trigonal Bi2S6Sr5Te2 (No. 164)
functional: HSE06 + SOC
intrinsic thermopower at 300 K with a scattering rate proportional to the density of states: -887 μV K⁻¹
intrinsic thermopower at 600 K with a scattering rate proportional to the density of states: -499 μV K⁻¹
intrinsic thermopower at 900 K with a scattering rate proportional to the density of states: -345 μV K⁻¹

tetragonal BDyPt3 (No. 99)
functional: r2SCAN + SOC
remark: The undoped crystal's own electrons and holes change the coefficient by 10 μV/K or more up to 10²¹ per cm³ at 300 K, up to 10²¹ at 600 K and up to 10²¹ at 900 K, and the second set's often at heavier doping and lower temperature too. Those values, of which some even have their sign reversed, hang on the overlap, and on giving electrons and holes the same relaxation time. r2SCAN can close a real gap. In the DFT code and without spin-orbit coupling, HSE06 gives these bands no gap
intrinsic thermopower at 300 K with a scattering rate proportional to the density of states: -5 μV K⁻¹
intrinsic thermopower at 600 K with a scattering rate proportional to the density of states: -4 μV K⁻¹
intrinsic thermopower at 900 K with a scattering rate proportional to the density of states: -4 μV K⁻¹

monoclinic Ba3Mg2Sb4 (No. 12)
functional: r2SCAN + SOC
remark: The undoped crystal's own electrons and holes change the coefficient by 10 μV/K or more up to 10²⁰ per cm³ at 300 K, up to 10²⁰ at 600 K and up to 10²⁰ at 900 K, and the second set's often at heavier doping and lower temperature too. Those values, of which some even have their sign reversed, hang on the overlap, and on giving electrons and holes the same relaxation time. r2SCAN can close a real gap. HSE06 gives these bands no gap
intrinsic thermopower at 300 K with a scattering rate proportional to the density of states: -20 μV K⁻¹
intrinsic thermopower at 600 K with a scattering rate proportional to the density of states: -39 μV K⁻¹
intrinsic thermopower at 900 K with a scattering rate proportional to the density of states: -56 μV K⁻¹

monoclinic Se2SnSr (No. 8)
functional: HSE06 + SOC
intrinsic thermopower at 300 K with a scattering rate proportional to the density of states: 391 μV K⁻¹
intrinsic thermopower at 600 K with a scattering rate proportional to the density of states: 191 μV K⁻¹
intrinsic thermopower at 900 K with a scattering rate proportional to the density of states: 110 μV K⁻¹

1T-hafnium(IV) selenide (No. 164)
functional: HSE06 + SOC
intrinsic thermopower at 600 K with a scattering rate proportional to the density of states: 557 μV K⁻¹
intrinsic thermopower at 900 K with a scattering rate proportional to the density of states: 350 μV K⁻¹

orthorhombic IrScSi (No. 62)
functional: HSE06 + SOC
intrinsic thermopower at 300 K with a scattering rate proportional to the density of states: 14 μV K⁻¹
intrinsic thermopower at 600 K with a scattering rate proportional to the density of states: 24 μV K⁻¹
intrinsic thermopower at 900 K with a scattering rate proportional to the density of states: 22 μV K⁻¹

orthorhombic Ir2NbSb2Sc (No. 31)
functional: HSE06 + SOC
intrinsic thermopower at 600 K with a scattering rate proportional to the density of states: -125 μV K⁻¹
intrinsic thermopower at 900 K with a scattering rate proportional to the density of states: -38 μV K⁻¹

orthorhombic As3In5Se3 (No. 25)
functional: HSE06 + SOC
intrinsic thermopower at 600 K with a scattering rate proportional to the density of states: -684 μV K⁻¹
intrinsic thermopower at 900 K with a scattering rate proportional to the density of states: -444 μV K⁻¹